{"compound": "gas-phase reaction Si(CH3)3(OCH3) + cyclo[OSiH2OSiH2] → Si(CH3)3(OSiH2OSiH2OCH3)", "system": "second reactant: a molecular model of a siloxane ring of two Si; surface modeled: silica", "method": "ωB97X-D3(BJ)", "interatomic distance of the former Si–O bond in the product [Å]": 3.74, "MBO of the broken Si–O bond in the product": 0.00, "Si-O distance (shorter new bond in the product) [Å]": 1.64, "Si-O Mayer bond order (shorter new bond in the product)": 1.16, "Si-O distance (longer new bond in the product) [Å]": 1.66, "Si-O Mayer bond order (longer new bond in the product)": 1.02}
{"compound": "second transition state in the aqueous cleavage of the Si-O bond of Si(OH)3-OH by water", "system": "3 further explicit waters, in pure water, associative path; at this point: 2 H transfers", "method": "B3LYP-D4/C-PCM", "r(Si–O_leaving) [Å]": 1.709, "abs(ν_imag) [1/cm]": 673}
{"compound": "intermediate minimum on the reaction profile for Si–O scission by the F⁻ anion in the water-solvated SiO2 model cluster Si(OH)3-OSi(OSiH3)3", "system": "3 further explicit waters, etchant at 1 mol/L, associative path; at this point: adduct", "method": "B3LYP-D4/C-PCM", "r(Si–O_leaving) [Å]": 1.733, "new-bond length d(Si–F) [Å]": 1.756, "angle between the newly formed bond and the leaving-group bond [degrees]": 179}
{"compound": "the third intermediate in the aqueous cleavage of the Si-O bond of Si(OSiH3)2F-OSiH3 (a cluster model of SiO2) by water (helped by H2PO4⁻)", "system": "3 further explicit waters, etchant at 1 mol/L, associative path; at this point: adduct", "method": "B3LYP-D4/C-PCM", "r(Si–O_leaving) [Å]": 1.930}
{"compound": "second intermediate in the aqueous cleavage of the Si-O bond of Si(OH)2F-OSiH3 (a cluster model of SiO2) by water (helped by HF)", "system": "3 further explicit waters, etchant at 1 mol/L, associative path; at this point: adduct", "method": "B3LYP-D4/C-PCM", "r(Si–O_leaving) [Å]": 1.861}
{"compound": "pre-reaction adduct of MoO2Br2 and Si(OCH3)(OSiH3)3 on the gas-phase pathway to MoO(OSi(OSiH3)3)(CH3O)Br2", "system": "singlet; second reactant: a molecular model of a methoxy group; surface modeled: silica", "method": "ωB97X-D3(BJ)", "Si-O internuclear distance for the bond broken in going from reactants to products [Å]": 1.67, "MBO(Si–O) for the bond broken during the reaction": 0.96, "r(Mo–O) for the bond made in the reaction [Å]": 2.43, "Mayer bond order for the molybdenum–oxygen bond established in the course of the reaction": 0.17, "r(Si–O) for the bond made in the reaction [Å]": 2.94, "Mayer bond order for the silicon–oxygen bond established in the course of the reaction": 0.02}
{"compound": "intermediate in the aqueous cleavage of the Si-O bond of Si(CH3)(OH)2-OSiH3 (a cluster model of a low-k organosilicate) by H3PO4 with H3O⁺", "system": "3 further explicit waters, etchant at 1 mol/L, its parts already together, associative path; at this point: adduct", "method": "B3LYP-D4/C-PCM", "r(Si–O_leaving) [Å]": 1.717}
{"compound": "TS1 for Si-O cleavage of Si(OH)3-OSiH3 (SiO2 cluster model) by HF + H3O⁺ in aqueous solution", "system": "3 further explicit waters, etchant at 1 mol/L, its parts already together, associative path; at this point: Si-F forms and H transfer", "method": "B3LYP-D4/C-PCM", "r(Si–O_leaving) [Å]": 1.666, "abs(ν_imag) [1/cm]": 147, "Si-F distance (forming bond) [Å]": 2.071, "angle between the incoming and leaving groups at the reaction center [degrees]": 178}
{"compound": "aqueous Si(OH)-O at a bridgehead of the cage Si(OSiH2O)3SiH", "system": "before any attack on the bond shown by the dash", "method": "B3LYP-D4/C-PCM", "r(Si–O_leaving) [Å]": 1.628}
{"compound": "first transition state in the aqueous cleavage of the Si-O bond of Si(OH)2F-OSiH3 (a cluster model of SiO2) by acid hydrolysis with H3O⁺", "system": "no further explicit waters, etchant at 1 mol/L, associative path; at this point: Si-O forms and H transfer", "method": "B3LYP-D4/C-PCM", "r(Si–O_leaving) [Å]": 1.752, "abs(ν_imag) [1/cm]": 148, "Si-O distance (forming bond) [Å]": 2.232, "angle between the incoming and leaving groups at the reaction center [degrees]": 76}
{"compound": "first intermediate in the aqueous cleavage of the Si-O bond of Si(OSi(OH)3)F2-OSi(OH)3 (a cluster model of SiO2) by HF with H3O⁺", "system": "3 further explicit waters, etchant at 1 mol/L, its parts already together, associative path; at this point: adduct", "method": "B3LYP-D4/C-PCM", "r(Si–O_leaving) [Å]": 1.648}
{"compound": "second intermediate in the aqueous cleavage of the Si-O bond of Si(OH)2F-OSi(OH)3 (a cluster model of SiO2) by water (helped by F⁻)", "system": "3 further explicit waters, etchant at 1 mol/L, associative path; at this point: adduct", "method": "B3LYP-D4/C-PCM", "r(Si–O_leaving) [Å]": 1.657}
{"compound": "2nd TS of Si-O scission in SiO2 wet etching (etchant H2SO4, water solvent, cluster model Si(OH)F2-OSiH3)", "system": "3 further explicit waters, etchant at 1 mol/L, its parts already together, associative path; at this point: H transfer", "method": "B3LYP-D4/C-PCM", "r(Si–O_leaving) [Å]": 1.796, "abs(ν_imag) [1/cm]": 512}
{"compound": "second transition state in the aqueous cleavage of the Si-O bond of Si(OSiH3)2(CH3)-OSiH3 (a cluster model of a low-k organosilicate) by HF", "system": "3 further explicit waters, etchant at 1 mol/L, associative path; at this point: Si-O breaks and H transfer", "method": "B3LYP-D4/C-PCM", "r(Si–O_leaving) [Å]": 1.878, "abs(ν_imag) [1/cm]": 466}
{"compound": "second intermediate in the aqueous cleavage of the Si-O bond of Si(OH)2F-OSiH3 (a cluster model of SiO2) by acid hydrolysis with H3O⁺", "system": "6 further explicit waters, etchant at 1 mol/L, associative path; at this point: adduct", "method": "B3LYP-D4/C-PCM", "r(Si–O_leaving) [Å]": 1.783}
{"compound": "first intermediate in the aqueous cleavage of the Si-O bond of SiF3-OSiF3 (a cluster model of SiO2) by acid hydrolysis with H3O⁺", "system": "3 further explicit waters, etchant at 1 mol/L, associative path; at this point: adduct", "method": "B3LYP-D4/C-PCM", "r(Si–O_leaving) [Å]": 1.644}
{"compound": "first intermediate in the aqueous cleavage of the Si-O bond of Si(OH)3-OH by water", "system": "3 further explicit waters, in pure water, associative path; at this point: adduct", "method": "B3LYP-D4/C-PCM", "r(Si–O_leaving) [Å]": 1.714}
{"compound": "third intermediate in the aqueous cleavage of the Si-O bond of SiF3-OSiF3 (a cluster model of SiO2) by HF with H3O⁺", "system": "3 further explicit waters, etchant at 1 mol/L, its parts already together, associative path; at this point: adduct", "method": "B3LYP-D4/C-PCM", "r(Si–O_leaving) [Å]": 2.006}
{"compound": "third intermediate in the aqueous cleavage of the Si-O bond of SiF2-O in the ring SiF2O(SiH2O)2 (a cluster model of strained SiO2) by HF2⁻", "system": "3 further explicit waters, etchant at 1 mol/L, associative path; at this point: adduct", "method": "B3LYP-D4/C-PCM", "r(Si–O_leaving) [Å]": 1.986}
{"compound": "the intermediate in the aqueous cleavage of the Si-O bond of Si(OH)3-OSiH3 (a cluster model of SiO2) by H2SO4", "system": "3 further explicit waters, etchant at 1 mol/L, its parts already together, associative path; at this point: adduct", "method": "B3LYP-D4/C-PCM", "r(Si–O_leaving) [Å]": 1.905}
{"compound": "the first intermediate in the aqueous cleavage of the Si-O bond of Si(OH)2-O in the ring Si(OH)2O(Si(OH)2O) (a cluster model of strained SiO2) by HF with H3O⁺", "system": "3 further explicit waters, etchant at 1 mol/L, its parts already together, associative path; at this point: adduct", "method": "B3LYP-D4/C-PCM", "r(Si–O_leaving) [Å]": 1.792, "new-bond length d(Si–F) [Å]": 1.667, "angle between the newly formed bond and the leaving-group bond [degrees]": 88}
{"compound": "second intermediate in the aqueous cleavage of the Si-O bond of SiF2-O in the ring SiF2O(SiH2O)3 (a cluster model of SiO2) by F⁻", "system": "3 further explicit waters, etchant at 1 mol/L, associative path; at this point: adduct", "method": "B3LYP-D4/C-PCM", "r(Si–O_leaving) [Å]": 1.747}
{"compound": "reactant complex of the gas-phase ligand exchange Al(CH3CH(CH3)O)(CH3)2 + SiH2Cl2 → Al(CH3)2Cl + SiH2ClOCH(CH3)2", "system": "singlet", "method": "ωB97X-D3(BJ)", "r(Si–O) for the bond made in the reaction [Å]": 1.71, "Mayer bond order for the silicon–oxygen bond established in the course of the reaction": 0.85}
{"compound": "first intermediate in the aqueous cleavage of the Si-O bond of Si(OH)2F-OSi(OH)3 (a cluster model of SiO2) by acid hydrolysis with H3O⁺", "system": "3 further explicit waters, etchant at 1 mol/L, associative path; at this point: adduct", "method": "B3LYP-D4/C-PCM", "r(Si–O_leaving) [Å]": 1.638}